Computed values

With PET-OMAD-S (machine-learned potential), we obtain for SnSi2Ge3 (space group P3m1) (remark: without LO-TO splitting) a highest Γ-point phonon frequency of 438 cm-1.
Calculations on the Al1 Ti1(001) surface (space group C2/m, no. 12) (slab thickness = 4.3 Å) with PET-MAD-S 1.6 (machine-learned potential) yield a surface energy of 2.2 J/m2.